DFT results

Calculations on an O atom (bonded to 1 In and 2 Ga; 3.01 Å from the defect) at an O vacancy holding two H (charge +2; as one H on metal and a hydroxyl; the missing O was bonded to 2 In and 1 Ga; nearest metals Ga at 1.9 Å, In at 2.7 Å, Ga at 3.0 Å, Ga at 3.2 Å and In at 3.4 Å) in amorphous In-Ga-O with In:Ga = 1:2 with HSE06 on r²SCAN geometries (remark: such values missed their lab check; a learned potential made the glass) yield an oxygen-17 quadrupolar coupling C_Q of 5.15 MHz.
With DFT-r2SCAN, we obtain for a vacancy–La defect pair (V_Ca–La_Ca) in cubic calcium fluoride in Fm3̄m (charge -1, atom: F with 3 Ca at 2.24 to 2.25 Å, 2.6 Å from the defect) a QTAIM atomic charge of F in the ground state of -0.83 e and a change in F Bader charge relative to the perfect crystal of 0.02 e.
Calculations on a Zn–Mg defect pair (Zn_Ga–Mg_Ga) in hexagonal gallium nitride (charge 0, spin 1, about Cs symmetry, nucleus: Mg with 4 N at 2.02 to 2.09 Å, part of the defect, 2.09 Å from the atom with the most spin) with r²SCAN on HSE06 geometries (remark: probably depends on the cell's size) yield a CQ(²⁵Mg) of 6.84 MHz and a Voronoi spin population of the atom of 0.011 electrons.
Calculations on the aqueous cleavage of the Si-Ge bond of Si(OH)2F-GeH3 (a cluster model of SiGe) by HF2⁻ (3 further explicit waters, etchant at 1 mol/L, associative path) with LC-ωPBE-D3(BJ)/SMD//B3LYP-D4 (remark: this method missed its lab check) yield a Gibbs free energy of the reactant complex relative to the separated reactants at 25 °C of 17.2 kJ mol⁻¹, a ΔG of TS1 for Si-F bond formation at 25 °C with respect to the separate reactants of 35.3 kJ mol⁻¹, a G_rel of the 1st intermediate (adduct, T = 25 °C, referenced to separated reactants) of 18.9 kJ mol⁻¹, a relative free energy of TS2 at 25 °C (Si-Ge cleavage, separated reactants taken as zero) of 68.9 kJ mol⁻¹, a G_rel of intermediate 2 after bond scission and attachment of a new group to the center (25 °C, reference: separated reactants) of 38.7 kJ mol⁻¹ and a TS3 Gibbs energy vs. free reactants (3 H transfers, 25 °C) of 38.6 kJ mol⁻¹.
Calculations on an ordered monolayer of the thiol C10H5F17S (R-SH → RS* + ½ H2, R = 1H,1H,2H,2H-perfluorodecyl) on pristine (111) facet of Rh (areal density 2.68 nm⁻², 1-molecule supercell) with rev-vdW-DF2 (remark: this kind of calculation missed its lab check; such tilts were far too large) yield a tilt angle of the tails relative to the surface normal of 49 °.
With DFT-r2SCAN, we obtain for an O atom (bonded to 1 In, 1 Ga and 1 Zn; 3.98 Å from the defect) at an O vacancy with one H 4.0 Å away (charge -1; as H on metal; the missing O was bonded to 1 In, 1 Ga and 1 Zn; the metals nearest to the vacant site are Ga at 1.4 Å, In at 1.7 Å, Zn at 2.2 Å, Zn at 3.3 Å and In at 3.5 Å) in amorphous InGaZnO4 (remark: such values missed their lab check; a learned potential made the glass; metals trap two of the electrons, and in HSE06 such forms are almost never as stable as charge +1) an oxygen-17 quadrupolar coupling C_Q of 5.76 MHz and an EFG asymmetry parameter η of 0.41.
With DD-r²SCAN, we obtain for a Si–La defect pair (Si_Hf–La_Hf) in zircon-type hafnium silicate (lowest-energy structure taken separately for each charge) (remark: not checked against measurements) a (-/2-) defect level above the top of the valence band of 6.32 eV, a d(ET − EV)/dp, -1/-2 level of 77 meV/GPa and a rate of change with pressure of EC − ET for the (-1/-2) level of -52 meV/GPa.
With ωB97M-V//r²SCAN+rVV10, we obtain for GaMe3 adsorbed on hydroxylated monoclinic ZrO2(001), with 7.5 bridging OH per nm² (coverage 0.93 per nm², intact) (remark: not checked against measurements) an adsorption energy, defined as E(adsorbate/surface) − E(surface) − E(free adsorbate) of -1.16 eV.
With LAK on r²SCAN geometries, we obtain for an O atom (bonded to 3 Ga; 2.47 Å from the defect) at an O vacancy holding one H (charge -1; as H on metal; the missing O was bonded to 1 Ga and 2 Zn; nearest metals Zn at 1.3 Å, Zn at 2.0 Å, Ga at 2.7 Å, Ga at 3.2 Å and Ga at 3.4 Å) in amorphous Ga-Zn-O with Ga:Zn = 1:2 (remark: such values missed their lab check; a learned potential made the glass; metals trap two of the electrons, and in HSE06 such forms are almost never as stable as charge +1) an oxygen-17 quadrupolar coupling C_Q of 6.18 MHz.
With HSE06+D3(BJ), we obtain for the S_O defect near the amorphous HfO₂/1L MoS₂ interface (1.4 Å from interface 2 in a-HfO₂, coordinated by 4 Hf) (remark: one site in one model) a total spin moment in charge state +1 of 1 μB, a shortest bond length of the S atom, to Hf, charge state +1 of 2.538 Å, an IAO charge on the sulfur atom (q = +1) of -0.24 e and a maximum Hirshfeld spin moment on a single atom (S), charge state +1 of 0.65 μB.
With DFT-HSE06, we obtain for O-site F (F_O) in bromellite (beryllium oxide) (total magnetization (μB): 1 for q = -2, 0 for q = -3, metastable minimum for q = -2) (remark: it has rearranged away from the named sites; one charge is never the lowest (negative U); such values missed their lab check) a lattice relaxation energy in charge state -2, starting from the relaxed structure of charge state -3 of 2.29 eV and a lattice relaxation energy in charge state -3, starting from the relaxed structure of charge state -2 of 1.98 eV.
With DFT-r2SCAN, we obtain for an O atom (bonded to 2 In and 1 Ga; to 2 In and 2 Ga without the defect; 3.56 Å from the defect) at an O vacancy holding two H (charge +2; as one H on metal and a hydroxyl; the missing O was bonded to 3 Ga; nearest metals Ga at 1.5 Å, Zn at 2.9 Å, Ga at 3.0 Å, Ga at 3.0 Å and Ga at 3.0 Å) in amorphous In-Ga-Zn-O (In:Ga:Zn = 1:4:1) (remark: such values missed their lab check; a learned potential made the glass; includes a lasting rearrangement of the glass) an oxygen-17 quadrupolar coupling C_Q of 5.01 MHz and an EFG asymmetry parameter η of 0.15.
With DFT-r2SCAN, we obtain for an Y–Y defect pair (Y_Ge–Y_Ge) in hexagonal germanium dioxide (net charge 0 e) (remark: such values missed their lab check) an initial-state ΔBE(O 1s) vs. defect-free crystal (single atom at r = 3.4 Å from defect center) of 0.07 eV, an oxygen 1s initial-state core-level shift (CLS) in binding energy with respect to the pristine crystal, for the one atom with the lower value among 2 inequivalent types 3.8 Å from the center of the defect of 0.74 eV, an initial-state O 1s core-level binding energy shift relative to the pristine crystal for an atom 3.8 Å from the defect center (higher value of 2 inequivalent site types at that distance) of 1.59 eV, an oxygen 1s initial-state core-level shift (CLS) in binding energy with respect to the pristine crystal, for the one atom with the lower value among 2 inequivalent types 3.9 Å from the center of the defect of -1.70 eV, an initial-state O 1s core-level binding energy shift relative to the pristine crystal for an atom 3.9 Å from the defect center (higher value of 2 inequivalent site types at that distance) of 0.93 eV and an oxygen 1s initial-state core-level shift (CLS) in binding energy with respect to the pristine crystal, for the one atom with the lower value among 2 inequivalent types 4.1 Å from the center of the defect of -1.66 eV.
Calculations on one H2 molecule in Y₂O₃ glass (at one cell's bottleneck, in a ring of 5 Y and 5 O atoms, centred 1.3 Å from the nearest atom of the undisturbed glass, closest contact H to O 1.81 Å, at the transition state) with r²SCAN+rVV10 (remark: a learned potential made the glass; bonds of the glass change; for the intact gas, which may also react with the glass) yield a highest harmonic frequency from the guest-only partial Hessian of 3670 cm-1, a harmonic vibrational frequency of the guest's 2nd highest mode with the glass atoms frozen of 1290 cm-1, a rigid-host harmonic frequency ω of guest mode 3 (in descending order of frequency) of 920 cm-1, a 4th highest harmonic frequency of the guest (host atoms fixed) of 750 cm-1 and a 5th highest harmonic frequency of the guest (host atoms fixed) of 510 cm-1.
With DFT-r2SCAN, we obtain for an H atom (neighbours Ga at 1.55 Å (which has 3 O); nearest O at 2.79 and 2.81 Å) at an O vacancy holding one H (charge +1; as H on metal; the missing O was bonded to 3 Ga; nearest metals Ga at 1.9 Å, Ga at 2.1 Å, Ga at 2.4 Å, Ga at 3.4 Å and Ga at 3.6 Å) in amorphous In-Ga-O with In:Ga = 1:5 (remark: such values missed their lab check, which had only other elements; a learned potential made the glass; includes a lasting rearrangement of the glass) a ²H quadrupole coupling C_Q (eQV_zz/h) of 0.083 MHz and an EFG asymmetry parameter η of 0.04.
Calculations on polar orthorhombic (Pca21) ZrO₂ with Mg on 6.25% of the cation sites and compensating vacancies on 3.12% of the O sites ((001) thin film, in-plane biaxial strain 0%, one Zr₃₀Mg₂O₆₂ quasirandom supercell, homogeneous ferroelectric switching along the Pbcm path in which O²⁻ penetrates the cation planes) with r²SCAN+rVV10 (remark: this method missed its lab check; the polar phase is strongly distorted; includes an atom's hop to another site; real films switch at far lower fields) yield an ideal coercive field from the steepest point of the switching energy profile, forward of 21.6 MV/cm and a theoretical intrinsic coercivity from the steepest slope of the polarization-reversal path, backward of 11.9 MV/cm.